DFT results

Q: What does r2SCAN+rVV10 shifted to the HSE06 gap give for C5H4ClNO (Fdd2)?
A: The energy at which direct absorption first reaches 1 per micrometre is 4.31 eV, the calculated optical absorption onset relative to E$_g$ is 0.06 eV, the energy at which direct absorption first reaches 10 per micrometre is 4.40 eV, the optical absorption coefficient for vertical transitions at a wavelength of 589 nm is 0.00 per μm and the limiting efficiency of a 0.5-micrometre-thick solar cell based on the direct absorption spectrum is 0.0 %.

Task: estimate the r2SCAN shifted to the HSE06 gap result for rubidium copper indium fluoride (RbCuInF6) (Imma).
Answer: energy at which direct absorption first reaches 1 per micrometre 4.64 eV, calculated optical absorption onset relative to E$_g$ 0.16 eV, energy at which direct absorption first reaches 10 per micrometre 6.11 eV, optical absorption coefficient for vertical transitions at a wavelength of 589 nm 0.00 per μm and limiting efficiency of a 0.5-micrometre-thick solar cell based on the direct absorption spectrum 0.0 %

Q: What does r2SCAN+rVV10 shifted to the HSE06 gap give for C$_{10}$H$_{10}$ClNO$_4$ (P2$_1$/m, #11)?
A: The energy at which direct absorption first reaches 1 per micrometre is 4.35 eV, the calculated optical absorption onset relative to E$_g$ is 0.37 eV, the energy at which direct absorption first reaches 10 per micrometre is 4.74 eV, the optical absorption coefficient for vertical transitions at a wavelength of 589 nm is 0.00 per μm and the limiting efficiency of a 0.5-micrometre-thick solar cell based on the direct absorption spectrum is 0.0 %.

Q: What does r2SCAN+rVV10 shifted to the HSE06 gap give for SrCl$_6$F$_2$ (P-1, #2)?
A: The energy at which direct absorption first reaches 1 per micrometre is 3.06 eV, the calculated optical absorption onset relative to E$_g$ is 0.03 eV, the energy at which direct absorption first reaches 10 per micrometre is 3.06 eV, the optical absorption coefficient for vertical transitions at a wavelength of 589 nm is 0.00 per μm and the limiting efficiency of a 0.5-micrometre-thick solar cell based on the direct absorption spectrum is 3.9 %.